Computed values

BaPd2Sb2 in P4/nmm / r2SCAN-L / DOS near E<sub>F</sub> (about ±0.2 eV): 0.539 states/eV per atom
LaYZn2In2 in P-3m1, (11-20) surface, 9.3 Å film / r2SCAN+rVV10+SOC / DOS near E<sub>F</sub> (about ±0.2 eV): 0.680 states/eV per atom
Ti<sub>3</sub>Te<sub>2</sub> in I4/mmm, ultrathin sheet, thickness 1 layer / r2SCAN+D3(BJ) / DOS near E<sub>F</sub> (about ±0.2 eV): 0.763 states/eV per atom
Sc<sub>3</sub>SiN in P4/mbm, (100) surface, film 12.1 angstroms in thickness / DFT-LDA / DOS near E<sub>F</sub> (about ±0.2 eV): 0.972 states/eV per atom
Au<sub>4</sub>In<sub>3</sub>Sb<sub>3</sub> in P3m1 / GGA-PBEsol / DOS near E<sub>F</sub> (about ±0.2 eV): 0.388 states/eV per atom
Sc<sub>2</sub>TeSe in P-6m2, (11-20) surface, film 3.9 angstroms in thickness / r²SCAN / DOS near E<sub>F</sub> (about ±0.2 eV): 0.808 states/eV per atom
NbCo in P6<sub>3</sub>/mmc, (10-10) surface, film 8.6 angstroms in thickness / HSE / DOS near E<sub>F</sub> (about ±0.2 eV): 0.658 states/eV per atom
Ru4CuAl5, (110) film, about 9 Å thick ({310} on the underlying cubic axes), with Pt for the outermost Ru / DFT-LDA / DOS near E<sub>F</sub> (about ±0.2 eV): 0.477 states/eV per atom
Pd<sub>7</sub>Cu<sub>5</sub>, slab model of the (100) surface, approximately 7 Å in thickness, {10-10}-oriented in the parent hexagonal frame, lithium in place of the outermost copper / MGGAC / DOS near E<sub>F</sub> (about ±0.2 eV): 1.150 states/eV per atom
WMo<sub>2</sub>AlN<sub>4</sub> in P3m1 / r²SCAN / DOS near E<sub>F</sub> (about ±0.2 eV): 0.577 states/eV per atom
TaNbSn in I4mm / HSE / DOS near E<sub>F</sub> (about ±0.2 eV): 0.324 states/eV per atom / avg. Fermi velocity v<sub>F</sub>: 5.878 10⁵ m/s
Zr<sub>2</sub>CoGa<sub>3</sub>, slab model of the (10-10) surface, approximately 9 Å thick, indexed in the ordered unit cell, with Si on the outermost Ga sites / GGA-PBEsol / DOS near E<sub>F</sub> (about ±0.2 eV): 0.924 states/eV per atom
Hf<sub>2</sub>CuSi<sub>4</sub> in Cmcm, (001) surface, film 5.5 angstroms in thickness / HISS (remark: doubtful) / DOS near E<sub>F</sub> (about ±0.2 eV): 0.423 states/eV per atom
YCoGe<sub>2</sub> in Cmcm, (100) surface, film 4.1 angstroms in thickness / r²SCAN / DOS near E<sub>F</sub> (about ±0.2 eV): 0.657 states/eV per atom
CTa<sub>2</sub>, slab model of the (11-20) surface, ≈8-Å-thick layer / DFT-LDA / DOS near E<sub>F</sub> (about ±0.2 eV): 0.643 states/eV per atom
Hf<sub>2</sub>WSi<sub>2</sub> in P4/mbm / r2SCAN+rVV10+SOC / DOS near E<sub>F</sub> (about ±0.2 eV): 0.230 states/eV per atom
Rh<sub>8</sub>Co in I4/mmm, (100) surface, film 8.0 angstroms in thickness / HSE (remark: not the ground state) / DOS near E<sub>F</sub> (about ±0.2 eV): 0.594 states/eV per atom / spin polarisation near the Fermi level: -49.11 % / largest local magnetic moment (spin contribution): 2.370 μB
IrPd<sub>3</sub>As<sub>8</sub> in R-3, (0001) surface, film 3.5 angstroms in thickness / r2SCAN+SOC / DOS near E<sub>F</sub> (about ±0.2 eV): 0.458 states/eV per atom
RbO8 in C2/m, (100) surface, 14.0 Å film / TM / DOS near E<sub>F</sub> (about ±0.2 eV): 0.395 states/eV per atom
Mo<sub>5</sub>Ag in C2/m, (100) surface, film 7.7 angstroms in thickness / GGA-PBEsol / DOS near E<sub>F</sub> (about ±0.2 eV): 0.857 states/eV per atom
RhPd, (11-20) film, about 10 Å thick / HSE / DOS near E<sub>F</sub> (about ±0.2 eV): 0.938 states/eV per atom
LaPd<sub>4</sub>Sn<sub>2</sub> in P4<sub>2</sub>/mnm, (100) surface, film 8.0 angstroms in thickness / MS0 / DOS near E<sub>F</sub> (about ±0.2 eV): 0.486 states/eV per atom
Cu<sub>3</sub>Si<sub>2</sub> in R-3m, (10-11) surface, film 9.3 angstroms in thickness / vdW-DF-C09 / DOS near E<sub>F</sub> (about ±0.2 eV): 0.315 states/eV per atom
Pt<sub>2</sub>PdIn<sub>4</sub> in R-3m / DFT-LDA / DOS near E<sub>F</sub> (about ±0.2 eV): 0.446 states/eV per atom
La<sub>2</sub>RhSn<sub>4</sub> in Amm2, (010) surface, film 11.5 angstroms in thickness / HISS (remark: doubtful: the cell's symmetry or starting geometry may have kept it from a lower structure) / DOS near E<sub>F</sub> (about ±0.2 eV): 0.532 states/eV per atom
MnFe<sub>3</sub>PtNi<sub>3</sub> in P4mm / WC / DOS near E<sub>F</sub> (about ±0.2 eV): 0.769 states/eV per atom / spin polarisation near the Fermi level: -54.01 % / largest local magnetic moment (spin contribution): 3.453 μB
RuNiCuAl<sub>2</sub> in I4mm, (110) surface, film 6.3 angstroms in thickness / HSE / DOS near E<sub>F</sub> (about ±0.2 eV): 0.313 states/eV per atom
TiPSe, slab model of the (001) surface, thickness: approx. 12 Å, indexing: ordered cell / LDA (VWN) / DOS near E<sub>F</sub> (about ±0.2 eV): 0.451 states/eV per atom
Ti<sub>3</sub>Ru<sub>3</sub>Ni<sub>2</sub>Al<sub>2</sub> in Amm2, (010) surface, film 8.3 angstroms in thickness / r2SCAN+rVV10 / DOS near E<sub>F</sub> (about ±0.2 eV): 0.670 states/eV per atom
ScIBr in P21/m, sheet, 4 layers / DFT-LDA (remark: doubtful: the cells may differ in a second way, such as a distortion that only some of them made, so their differences needn't come from the stated change) / DOS near E<sub>F</sub> (about ±0.2 eV): 0.694 states/eV per atom
Sr<sub>2</sub>Rh in Fm-3m, (110) surface, film 10.2 angstroms in thickness / optB88-vdW / DOS near E<sub>F</sub> (about ±0.2 eV): 0.774 states/eV per atom
W4Mo3 in R3m / r2SCAN+rVV10+SOC / DOS near E<sub>F</sub> (about ±0.2 eV): 0.451 states/eV per atom